compound & space group & system & method & remark & result \\
\hline
the gas-phase protolysis Ru(Me-amd)2(CO)2 + HCOOH → Ru(Me-amd)(HCOO)(CO)2 + HMe-amd & - & HMe-amd: N,N'-dimethylacetamidine, Me-amd: N,N'-dimethylacetamidinate & r2SCAN-D4//ωB97X-D3(BJ) & the same calculation in ωB97M-V missed its lab check on activation energies; the saddle lies below the separated products & activation enthalpy at 298 K relative to the separated reactants on the singlet surface -1.5 kJ mol⁻¹ \\
clean (111) surface of copper & - & P atom (bonded to O and 3 Cl) of intact adsorbed POCl3, coverage = 1.14/nm2 & r2SCAN ΔSCF on r2SCAN+rVV10 geometries & its lab check passed, but had no case like this; at best metastable, as a reacted form is lower & P 2p3/2 binding energy (referenced to the Fermi level, calibrated to one measured line) 133.71 eV \\
bare W(110) & - & N atom (bonded to 2 C and Zr, and to W of the surface; one of 3 alike) of intact adsorbed Zr(NMe2)4, coverage 0.88 per nm² & r2SCAN ΔSCF on r2SCAN+rVV10 geometries & its lab check passed, but had no case like this; at best metastable, as a reacted form is lower & N 1s binding energy (referenced to the Fermi level, calibrated to one measured line) 398.64 eV \\
α-cristobalite SiO$_2$(101) surface with 4.9 single silanol groups/nm² & - & reaction In-O-H* + SiH3(NiPr2) → In-O-SiH3* + HNiPr2 (next cycle's ligand exchange; following O-H* + InMe3 → O-InMe2* + CH4 and then O-InMe2* + H2O → O-InMe(OH)* + CH4 and then O-InMe(OH)* + H2O → O-In(OH)2* + CH4; the grafted In is bonded to one O and one OH of the surface), 1.63 nm² supercell & HSE06-D3(BJ)//r2SCAN+rVV10 with a ωB97M-V cluster correction & r2SCAN+rVV10 missed its lab check on barriers; a barrierless path may exist; a lower path may exist; other bonds change too; the starting surface has a lower form & reverse barrier from the adsorbed products 1.64 eV; overall ΔE‡ including the desorption step (greatest rise from any state to any that follows it) 1.38 eV \\
excess Ru atom in non-crystalline La$_2$Hf$_2$O$_7$ & - & in charge state +1, mean value across supercells & PBEsol on r2SCAN geometries & not checked against measurements; a learned potential made the glass; a lower path may be missing & migration barrier over 10 Å from the lowest-energy site 2.01 eV \\
interstitial Co in a-SiCN:H with 21 at.% H & - & q = +2, average of the lowest-energy sites of the cells & r2SCAN & the glass is a bond-switching model; the guest binds to a flaw of the glass in some cells & q$_{Bader}$(Co) 0.61 e; net spin moment 2 μ_B \\
a-InGaZnO (In:Ga:Zn = 1:4:1) & - & Zn atom (bonded to 3 O; to 4 O without the defect; 1.68 Å from the defect) at an O vacancy (charge 0; the missing O was bonded to 2 Ga and 1 Zn; nearest metals Ga at 1.6 Å, Zn at 1.7 Å, Ga at 2.2 Å, Ga at 2.6 Å and In at 3.3 Å) & r2SCAN & not checked against measurements; a learned potential made the glass; with the core hole its sign may differ & Zn 1s binding energy shift without final-state effects, relative to the Zn average in the defect-free film 0.31 eV; Zn 1s binding energy shift without final-state effects, relative to the same atom in the absence of the defect 0.63 eV \\
reaction AlH(N(CH$_3$)$_3$)* → Al(N(CH$_3$)$_3$)* + H* on Al-terminated NiAl(100) & - & - & harmonic transition-state theory on RPBE//rev-vdW-DF2 & - & lg(k$_{fwd}$/s⁻¹) at 200 °C 10.4; lg(k$_{fwd}$/s⁻¹) at 300 °C 10.9; lg(k$_{fwd}$/s⁻¹) at 400 °C 11.3; log10 of the backward rate constant in site⁻¹ s⁻¹ at 300 °C and unit coverages 6.7 \\
Ge & No. 227 & Zn substituting for Ge at an undissociated screw dislocation, Burgers vector 1/2⟨110⟩, line along ⟨110⟩, core structure: glide set, reconstructed with a double period, one defect per 16.1 Å of line & HSE06 on r2SCAN geometries & not checked against measurements; an electronic state is unsure & ground-state charge of the core-segregated defect, Fermi level 48% of the gap above the valence band edge -2 e; equilibrium charge state q in the bulk for E$_F$ = E$_{VBM}$ + 48% of E$_g$ -2 e; Fermi level above the bulk VBM at which the defect at the core changes between charge states 0 and -1 0.22 eV; Fermi level above the bulk VBM at which the defect at the core changes between charge states -1 and -2 0.30 eV \\
AlN & - & complex formed by substitutional Ca on the Al site and substitutional Ca on the Al site, charge +1, spin 3/2, about C1 symmetry, nucleus: Al with 4 N at 1.86 to 1.90 Å, 3.92 Å from the atom with the most spin & DD-PBE0 on HSE06 geometries & the ground state is unsure; the isotropic part lacks core polarization & isotropic ²⁷Al HFCC -9.28 MHz; b(²⁷Al) = (A$_∥$ − A$_{iso}$)/2 0.27 MHz \\
a-InGaZnO (In:Ga:Zn = 2:1:1) & - & O atom (bonded to 3 In and 1 Ga; 3.77 Å from the defect) at an O vacancy holding two H (charge 0; as two H on metals; the missing O was bonded to 3 In; nearest metals In at 1.9 Å, In at 2.1 Å, In at 2.3 Å, In at 3.1 Å and Ga at 3.4 Å) & r2SCAN & such values missed their lab check; a learned potential made the glass & ¹⁷O NMR quadrupolar coupling parameter C_Q 1.72 MHz; η (EFG) 0.01 \\
alpha-Al$_2$O$_3$ & No. 167 & complex formed by substitutional C on the O site and substitutional F on the O site, charge 0, spin 1/2, about C1 symmetry, nucleus: Al with 4 O at 1.79 to 1.98 Å and 1 C at 1.93 Å, 1.93 Å from the atom with the most spin & HSE06 & - & ²⁷Al quadrupolar coupling constant -14.1 MHz; quadrupole asymmetry parameter 0.20; ∫(ρ↑ − ρ↓) dV over the atom's Voronoi cell 0.021 electrons; s contribution to the site's PAW-sphere spin magnetisation 0.004 electrons; integrated p spin density inside the atomic PAW sphere 0.006 electrons; d-projected spin magnetization within the atom's PAW sphere 0.004 electrons \\